Simulation summary

SOGGA predicts that a calcium atom occupying a vanadium lattice site in paramontroseite VO2 (1 of 8 replaced) (remark: doubtful: it includes the strain energy of another functional's geometry) has a substitutional energy of -0.4 eV.

DFT (r2SCAN) predicts that a silver atom occupying a copper lattice site (site 1 of 2) in Cu4Ga3AlO8 (space group P2/m, No. 10) (1 of 8 replaced) has a substitutional energy of 0.6 eV.

hybrid DFT (HSE06) gives In substituting for Zn (site 2 of 8) in Zn8S3Se4Te (space group P3m1) (1 in 24) (remark: doubtful: it includes the strain energy of another functional's geometry) a substitutional energy of 2.0 eV.

BEEF-vdW predicts that a zinc atom occupying a platinum lattice site (site 1 of 3) in La2Pt4CuSi3 (space group C222, No. 21) (1 of 12 replaced) (remark: doubtful: it includes the strain energy of another functional's geometry) has a substitutional energy of 1.2 eV.

PET-OMat-S (machine-learned potential) predicts that an antimony atom occupying a tellurium lattice site (site 4 of 5) in Hg5ZnSeTe5 (space group P1, No. 1) (1 of 15 replaced) has a substitutional energy of 0.9 eV.

DFT (LDA) predicts that Cu substituting for Nb (site 2 of 2) in NbIr (space group Pmma) (1 in 12) (remark: doubtful: it includes the strain energy of another functional's geometry) has a substitutional energy of 1.2 eV.

r2SCAN+D4 predicts that an arsenic atom occupying a tellurium lattice site (site 2 of 2) in ordered Ba0.5Sr0.5Te (space group R3m, No. 160) (1 of 14 replaced) (remark: doubtful: it includes the strain energy of another functional's geometry) has a substitutional energy of 2.7 eV.

optPBE-vdW predicts that an antimony atom occupying a tin lattice site in Ba5In2Sn (space group Fmmm, No. 69) (1 of 4 replaced) has a substitutional energy of -1.0 eV.

hybrid DFT (HSE06) gives a lithium atom occupying a silver lattice site in Mg13Ag2 (space group P-1, No. 2) (1 of 6 replaced) a substitutional energy of 0.2 eV.

DFT (LDA) predicts that a gallium atom occupying a zinc lattice site (site 1 of 3) in HgZn2O3 (space group Fdd2, No. 43) (1 of 8 replaced) (remark: doubtful: it includes the strain energy of another functional's geometry) has a substitutional energy of -1.0 eV.

PET-OMAD-S (machine-learned potential) predicts that a gallium atom occupying a germanium lattice site (4-fold site) in La2Ni4AgGe3 (space group C222, No. 21) (1 of 9 replaced) has a substitutional energy of 0.2 eV.

PET-MAD-S 1.6+D3(BJ) (machine-learned potential) predicts that an iodine atom occupying a selenium lattice site in Cu2HgSiSe2Te2 (space group C2, No. 5) (1 of 8 replaced) has a substitutional energy of 0.8 eV.

hybrid DFT (HSE06) predicts that a manganese atom occupying a zinc lattice site (site 1 of 2) in ZnAs2 (space group P21/c, No. 14) (1 of 8 replaced) (remark: doubtful: it includes the strain energy of another functional's geometry) has a substitutional energy of 0.1 eV.

DFT (r2SCAN) gives a strontium atom occupying an yttrium lattice site in Y2ScAlN4 (space group C2/m, No. 12) (1 of 8 replaced) (remark: doubtful) a substitutional energy of 3.8 eV.

r2SCAN+SOC predicts that Ta substituting for Nb (site 1 of 5) in Nb14MoRh (space group P4/mmm) (1 in 28) (remark: doubtful: it includes the strain energy of another functional's geometry) has a substitutional energy of 0.0 eV.

hybrid DFT (HSE06) predicts that C substituting for P (site 3 of 3) in InAl3P3As (space group Pmm2) (1 in 12) (remark: doubtful: it includes the strain energy of another functional's geometry) has a substitutional energy of 3.2 eV.

DFT (r2SCAN) predicts that a zinc atom occupying a platinum lattice site in SrPtGa3 (space group I4mm, No. 107) (1 of 5 replaced) has a substitutional energy of 1.5 eV.

PET-OMAD-S (machine-learned potential) predicts that I substituting for Se (site 1 of 2) in Sc2Se3 (space group C2/m) (1 in 18) has a substitutional energy of 0.6 eV.

DFT-PBEsol gives a selenium atom occupying an antimony lattice site (site 3 of 5) in In2Ga4AsSb5 (space group P3m1, No. 156) (1 of 15 replaced) (remark: doubtful) a substitutional energy of -0.7 eV.

MACE-MPA-0 (machine-learned potential) gives a scandium atom occupying a tantalum lattice site (site 2 of 2) in TaSi2C3 (space group Cm, No. 8) (1 of 6 replaced) a substitutional energy of -1.0 eV.

DFT (r2SCAN) predicts that Hf substituting for La (site 3 of 3) in BaLa5Sb6 (space group C2/m) (1 in 15) has a substitutional energy of 1.7 eV.

r2SCAN+D3(BJ) predicts that a phosphorus atom occupying a sulfur lattice site (site 1 of 2) in GaSH (space group P1, No. 1) (1 of 8 replaced) has a substitutional energy of 2.2 eV.

DFT-PBEsol gives Al substituting for Ga (site 1 of 3) in La2Pd3InGa4 (space group C222) (1 in 12) a substitutional energy of -0.1 eV.

DFT (r2SCAN) predicts that a cadmium atom occupying an yttrium lattice site in M'-type YTaO4 (1 of 4 replaced) has a substitutional energy of 9.3 eV.